Calculated properties

According to r2SCAN ΔSCF on r2SCAN+rVV10 geometries, a C atom (bonded to 3 H and Si; one of 3 alike) of intact adsorbed SiHMe3 on Mo(110) surface with a 1/2 ML (2×1) oxygen overlayer in threefold sites (θ = 0.89 nm⁻²) (remark: not checked against measurements; at best metastable, as a reacted form is lower) has an initial-state part of the C 1s shift (relative to C bonded to 3 H and Si in gaseous SiHMe3, after adding the adsorbate-free surface's work function) of 1.04 eV.

At the r2SCAN ΔSCF on r2SCAN+rVV10 geometries level, a C atom (in C7H18NSi, which has no bond to the surface; bonded to 2 H, N and C; one of 2 alike) of reacted trimethyl(pyrrolidino)silane (turned into C7H18NSi (with H from the slab, with no bond to the surface)) on TiN(111), with a full layer of O in the places of the next N, and H on one O in three (coverage 1.08 per nm²) (remark: not checked against measurements; an idealized termination; other products may be lower) shows an initial-state part of the C 1s shift (relative to C bonded to 2 H, N and C in gaseous SiMe3(NC4H8), after adding the adsorbate-free surface's work function) of 1.54 eV.

According to r2SCAN ΔSCF on r2SCAN+rVV10 geometries, a C atom (bonded to 3 H and Si; one of 3 alike) of intact adsorbed SiMe3F on Ru(0001), with a quarter layer of O in hcp hollows (2×2) (coverage 0.99 per nm²) (remark: not checked against measurements) has an initial-state part of the C 1s shift (relative to C bonded to 3 H and Si in gaseous SiMe3F, after adding the adsorbate-free surface's work function) of 0.91 eV.